According to TM, CrRh₅ intermetallic [Cmmm] has a calculated electronic band gap of 0.00 eV.
At the r2SCAN+D3(BJ) level, Ag₂SbSe₄Sn [P2/m] shows a calculated electronic band gap of 0.00 eV.
At the DD-r2SCANH level, Au₂BiK₄P [Amm2] (+1% axial strain in the [100] direction) shows a calculated electronic band gap of 1.80 eV.
At the LDA level, Heusler Co₂MnSi (+2% (111) biaxial strain, out-of-plane dimension fixed) shows a calculated electronic band gap of 0.00 eV. Measurements on unstrained Co2MnSi (full-Heusler, Fm-3m) find a band gap of 0 eV (metallic, no gap).
According to SOGGA, lead gallium fluoride (PbGaF₅) [C2/c] has a calculated electronic band gap of 4.34 eV.
According to HSE, In₄O₈Si [C2/m] has a calculated electronic band gap of 2.79 eV.
At the r2SCAN0 level, α-O [C2/m] (-3% biaxial strain in the (100) plane) shows a calculated electronic band gap of 5.55 eV.
At the HSE06+D3 level, germane [I-43m] shows a calculated electronic band gap of 7.60 eV.
According to HSE, RuCoPtAl intermetallic [F-43m] has a calculated electronic band gap of 0.00 eV.
According to PBEsol+D3(BJ), P4SO6 [P21/c] has a calculated electronic band gap of 3.33 eV.
According to HSEsol, nickel aluminum antimonide (Ni₁₂AlSb₃) [P4/mmm] (at the lattice parameters of Ni₁₂AlAs₃) has a calculated electronic band gap of 0.00 eV.
According to GGA-PBEsol, Ta₂Ir₃Co₃ intermetallic [P-6m2] has a calculated electronic band gap of 0.00 eV.
At the LDA level, tantalum tin platinum sulfide (TaSn₂PtS₈) [P2/m] (ε_biax = +0.5% in the (001) plane) shows a calculated electronic band gap of 0.00 eV.
At the GGA-PBEsol level, Si3GeSn2 [P3m1] (-2% biaxial strain in the (0001) plane) shows a calculated electronic band gap of 0.00 eV.
At the HSE12 level, Fe2ZnAl [I4/mmm] (spins ferromagnetic) shows a calculated electronic band gap of 0.00 eV.
At the B1WC level, BaZrTi2O7 [C2] shows a calculated electronic band gap of 5.30 eV.